First-principles data

cubic Fe(110) surface (Fm-3m, #225), 8.4 Å film / LDA (remark: doubtful) / electronic DOS in a window of about ±0.2 eV centered on the Fermi energy: 1.997 states/eV per atom
Pt, (001) surface slab, about 10 Å thick / r²SCAN / electronic DOS in a window of about ±0.2 eV centered on the Fermi energy: 1.736 states/eV per atom
Ta2NbSi6, (001) surface slab, about 13 Å thick ({0001} on the underlying hexagonal axes), with W for the outermost Ta / PBEsol / electronic DOS in a window of about ±0.2 eV centered on the Fermi energy: 0.469 states/eV per atom
monoclinic Ru2PtNi (Cm, #8) / LDA / electronic DOS in a window of about ±0.2 eV centered on the Fermi energy: 1.134 states/eV per atom / mean Fermi speed: 3.493 10⁵ m/s
cubic Pd (Fm-3m, #225) / PBE / electronic DOS in a window of about ±0.2 eV centered on the Fermi energy: 2.230 states/eV per atom / mean Fermi speed: 2.753 10⁵ m/s
rhombohedral Zr4C3N(11-20) surface (R-3m, #166), 6.6 Å film / PBE / electronic DOS in a window of about ±0.2 eV centered on the Fermi energy: 0.365 states/eV per atom
Sr2AuC, (001) surface slab, about 10 Å thick, with Hg for the outermost Au / PBEsol / electronic DOS in a window of about ±0.2 eV centered on the Fermi energy: 1.072 states/eV per atom
CrB-type YGe(010) surface, 5.4 Å film / PBEsol / electronic DOS in a window of about ±0.2 eV centered on the Fermi energy: 0.925 states/eV per atom
hexagonal ZrN(10-10) surface (P63/mmc, #194), 11.0 Å film / r²SCAN (remark: doubtful) / electronic DOS in a window of about ±0.2 eV centered on the Fermi energy: 0.334 states/eV per atom
monoclinic ordered Ge0.5SiSn0.5C(010) surface (Cm, #8), 5.1 Å film / vdW-DF-C09 / electronic DOS in a window of about ±0.2 eV centered on the Fermi energy: 0.401 states/eV per atom
AgAl3 (R-3m), (010) surface, 5.8 Å film / vdW-DF-C09 / electronic DOS in a window of about ±0.2 eV centered on the Fermi energy: 0.392 states/eV per atom
LiPd2Sn, (110) film, about 9 Å thick, with Hf for the outermost Sn / PBE (remark: doubtful) / electronic DOS in a window of about ±0.2 eV centered on the Fermi energy: 0.484 states/eV per atom
Fe2SeTe (P4mm) / rev-vdW-DF2 / electronic DOS in a window of about ±0.2 eV centered on the Fermi energy: 0.783 states/eV per atom / mean Fermi speed: 2.643 10⁵ m/s / spin polarisation of the electronic states near the Fermi level: 0.82 % / largest local spin magnetic moment μ_spin: 1.745 μ_B
MnP-type NiSi(001) surface (Pnma, #62), 5.6 Å film / PBEsol / electronic DOS in a window of about ±0.2 eV centered on the Fermi energy: 0.635 states/eV per atom
monoclinic ZrVAs2Cl2 (Pm, #6), two-dimensional crystal, 2 layers / PBE+D3(BJ) / electronic DOS in a window of about ±0.2 eV centered on the Fermi energy: 0.545 states/eV per atom / spin polarisation of the electronic states near the Fermi level: 71.23 % / largest local spin magnetic moment μ_spin: 1.030 μ_B
hexagonal close-packed La(10-10) surface, 12.7 Å film / LDA / electronic DOS in a window of about ±0.2 eV centered on the Fermi energy: 1.886 states/eV per atom
trigonal Ge2PbC3 (P3m1, #156), two-dimensional crystal, 2 layers / LDA / electronic DOS in a window of about ±0.2 eV centered on the Fermi energy: 0.176 states/eV per atom
orthorhombic Ta3Mo2 (Fmmm, #69) / r2SCAN+rVV10 / electronic DOS in a window of about ±0.2 eV centered on the Fermi energy: 0.778 states/eV per atom
MgCuSn (F-43m), (110) surface, 8.7 Å film / rev-vdW-DF2 (remark: doubtful) / electronic DOS in a window of about ±0.2 eV centered on the Fermi energy: 0.552 states/eV per atom
rutile MoO2 (P42/mnm), (100) surface, 9.3 Å film / PBE / electronic DOS in a window of about ±0.2 eV centered on the Fermi energy: 0.791 states/eV per atom / spin polarisation of the electronic states near the Fermi level: 13.93 % / largest local spin magnetic moment μ_spin: 1.101 μ_B
orthorhombic Hf2TiC3(001) surface (Immm, #71), 14.3 Å film / PBEsol / electronic DOS in a window of about ±0.2 eV centered on the Fermi energy: 0.271 states/eV per atom
B2 NiMn (Pm-3m), (110) surface, 4.1 Å film / revPBE / electronic DOS in a window of about ±0.2 eV centered on the Fermi energy: 0.599 states/eV per atom / spin polarisation of the electronic states near the Fermi level: -22.61 % / largest local spin magnetic moment μ_spin: 3.853 μ_B
3R-NbSe2 (R3m), sheet, 4 layers / optB86b-vdW / electronic DOS in a window of about ±0.2 eV centered on the Fermi energy: 0.878 states/eV per atom
TiCrN2 (P4/mmm) / LDA / electronic DOS in a window of about ±0.2 eV centered on the Fermi energy: 0.541 states/eV per atom / mean Fermi speed: 3.967 10⁵ m/s / spin polarisation of the electronic states near the Fermi level: 21.36 % / largest local spin magnetic moment μ_spin: 2.230 μ_B